## the gas-phase dissociative electron attachment e⁻ + LaCl2(NEt2) → LaCl(NEt2)⁻ (rearranged) + Cl
B2GP-PLYP-D3(BJ)//ωB97X-D3(BJ) results
remark: not checked against measurements
thermochemical threshold E$_{th}$(0 K): 4.51 eV

## gas-phase dissociative ionization e⁻ + CoCp(C2Me2)(CO) → CoCp(C2Me2) + CO⁺ + 2 e⁻, C2Me2: 2-butyne
B2GP-PLYP-D3(BJ)//ωB97X-D3(BJ) results
remark: not checked against measurements; the double hybrid and the other functionals disagree; a ground state's spin is unsure; spin-contaminated
thermochemical threshold E$_{th}$(0 K): 16.37 eV

## gas-phase dissociative ionization e⁻ + CuCl(C2Me2) → CuCl + MeC≡CMe⁺ + 2 e⁻, C2Me2: 2-butyne
CCSD(T)//ωB97X-D3(BJ) results
remark: not checked against measurements
thermochemical threshold E$_{th}$(0 K): 11.47 eV

## gas-phase dissociative ionization e⁻ + SiEt(NMe2)2 → SiEt(NMe2) + NMe2⁺ (rearranged) + 2 e⁻
CCSD(T)//ωB97X-D3(BJ) results
remark: not checked against measurements
thermochemical threshold E$_{th}$(0 K): 7.99 eV